Q: What does HSE06 hybrid DFT give for MoNi [P4/mmm]?
A: The density of states within about 0.2 eV of the Fermi level is 0.692 states/eV per atom, the mean Fermi velocity is 5.357 10⁵ m/s, the shear modulus (Hill average) is 108.8 GPa, the Young's modulus (Hill average) is 286.9 GPa, the elastic constant C11 is 502.2 GPa and the elastic constant C12 is 103.5 GPa.

Q: What does LDA (VWN) give for LaRh₂Ge₂ [I4/mmm]?
A: The density of states within about 0.2 eV of the Fermi level is 0.546 states/eV per atom.

Q: What does SCAN+rVV10 give for CoB [Cmcm] (sheared by +1.12% between the [010] and [100] axes)?
A: The density of states within about 0.2 eV of the Fermi level is 0.313 states/eV per atom, the mean Fermi velocity is 3.355 10⁵ m/s, the energy relative to the unstrained cell is 0.377 meV/atom and the shear stress is 1.779 GPa.

Q: What does r2SCAN meta-GGA give for Zr₂VSi₂ [P4/mbm] (same cell size and shape as Nb₂VSi₂)?
A: The density of states within about 0.2 eV of the Fermi level is 0.462 states/eV per atom.